Ti₄O₅ (I4/m) / r2SCAN / site magnetic moment (max.) 0.48 Bohr magnetons / saturation magnetization 0.00 T / abs(P(EF)) 0.00 % / ferromagnetic stabilization energy relative to the lowest competing magnetic order -8 meV per magnetic atom
Hf5Ga4 (Pnma) / r2SCAN / shear modulus 68 GPa / tensile modulus 173 GPa